First-principles data

| Crystal | Case | Functional | Remark | Result |
|---|---|---|---|---|
| (101) surface of α-cristobalite SiO2 with a single-silanol density of 4.9 nm⁻² | Si atom (in Cl2H2NSi; bonded to N and 2 Cl, and to O of the surface) of the adsorbed product of the step O-SiCl3* + NH3 → O-SiCl2(NH2)* + HCl (earlier: SiCl4 binds at O-H and loses Cl as HCl), adsorbed at an areal density of 0.61/nm² | r²SCAN ΔSCF on r²SCAN+rVV10 geometries | not checked against measurements; the product may have lower forms | Si 2p3/2 binding energy shift relative to Si bonded to 4 Cl in gas-phase SiCl4 -1.22 eV; Si 2p3/2 XPS shift due to initial-state effects, relative to Si with 4 bonded Cl neighbors in SiCl4 vapor -0.88 eV; core-hole screening part of the Si 2p3/2 CLS relative to Si coordinated to 4 Cl in an isolated SiCl4 molecule -0.34 eV |
| bare (0001)-oriented ruthenium surface | Si atom (in C2H6Si; bonded to 2 C, and to 3 Ru of the surface) of the adsorbed product of the step SiMe3* → SiMe2* + Me* (earlier: SiMe3(NMe2) dissociates at its bond to NMe2), adsorbed at an areal density of 0.99/nm² | PBEsol ΔSCF on r²SCAN+rVV10 geometries | not checked against measurements; the product may have lower forms | core-level Si 2p3/2 binding-energy shift (relative to Si bonded to N and 3 C in gaseous SiMe3(NMe2), after adding the adsorbate-free surface's work function) -1.44 eV |
| amorphous Al2O3 with 7.2 OH per nm² | Si atom (in C3H9Si; bonded to 3 C, and to O of the surface) of reacted SiMe3Cl (split into C3H9Si (on O) and Cl (with no bond to the surface)), coverage 0.90 per nm² | PBEsol ΔSCF on r²SCAN+rVV10 geometries | not checked against measurements; one small patch, and a learned potential made the glass; the surface is metastable, as it has a lower form; other products may be lower | core-level shift (CLS) of Si 2p3/2 relative to the Si atom with 3 C and one Cl as nearest neighbors in the free Me3SiCl molecule -1.27 eV |
| p(2×2)-O/Ir(111) (0.25 ML, fcc hollow) | Si atom (in C3H9Si; bonded to 3 C, and to O of the surface) of reacted SiHMe3 (split into C3H9Si (on O) and H (on O)), adsorbed at an areal density of 0.98/nm² | PBEsol ΔSCF on r²SCAN+rVV10 geometries | not checked against measurements; other products may be lower | core-level Si 2p3/2 binding-energy shift (relative to Si bonded to H and 3 C in gaseous SiHMe3, after adding the adsorbate-free surface's work function) 0.46 eV |
| pristine am-InGaZnO4 surface | Si atom (bonded to 3 H and N, and to O of the surface) of intact adsorbed trisilylamine, adsorbed at an areal density of 0.86/nm² | PBEsol ΔSCF on r²SCAN+rVV10 geometries | not checked against measurements; one small patch, and a learned potential made the glass; at best metastable, as a reacted form is lower | Si 2p3/2 core-electron binding energy shift (ΔCEBE) relative to Si attached to 3 H and N in an isolated SiH3(NSi2H6) molecule -0.49 eV |
| bare (110)-oriented molybdenum surface | Si atom (bonded to 2 N and 2 C) of intact adsorbed SiMe2(NMe2)2, adsorbed at an areal density of 0.89/nm² | PBEsol ΔSCF on r²SCAN+rVV10 geometries | not checked against measurements; at best metastable, as a reacted form is lower; the hole is probably overscreened in this small cell | core-level Si 2p3/2 binding-energy shift (relative to Si bonded to 2 N and 2 C in gaseous SiMe2(NMe2)2, after adding the adsorbate-free surface's work function) 0.81 eV |
| hydroxylated monoclinic HfO2(-111), with 2.3 terminal OH and 2.3 bridging OH per nm² | Si atom (in Cl5Si2; bonded to 2 Cl and Si, and to O of the surface) of reacted Si2Cl6 (split into Cl5Si2 (on Hf and O) and Cl (on Hf)), coverage 0.76 per nm² | r²SCAN ΔSCF on r²SCAN+rVV10 geometries | not checked against measurements; other products may be lower | Si 2p3/2 core-level shift with respect to Si bound to 3 Cl and another Si in gaseous Si2Cl6 -2.06 eV; ΔBE_initial-state(Si 2p3/2) vs. Si bonded to 3 Cl and Si in Si2Cl6(g) -1.05 eV; core-hole screening contribution to the Si 2p3/2 binding energy shift with respect to Si bound to 3 Cl and another Si in gaseous Si2Cl6 -1.01 eV |
| bare RuAl(110) surface | Si atom (bonded to 2 H and 2 Cl) of intact adsorbed SiH2Cl2, adsorbed at an areal density of 1.00/nm² | r²SCAN ΔSCF on r²SCAN+rVV10 geometries | not checked against measurements; at best metastable, as a reacted form is lower | work-function-corrected Si 2p3/2 BE shift (adsorbate-free surface Φ added) relative to Si coordinated by 2 H and 2 Cl in gas-phase SiH2Cl2 -1.63 eV; initial-state Si 2p3/2 binding-energy shift vs. Si bound to 2 H and 2 Cl in SiH2Cl2(g), with the adsorbate-free surface's work function added 1.05 eV; final-state (screening) part of the Si 2p3/2 shift (relative to Si bonded to 2 H and 2 Cl in gaseous SiH2Cl2, after adding the adsorbate-free surface's work function) -2.68 eV |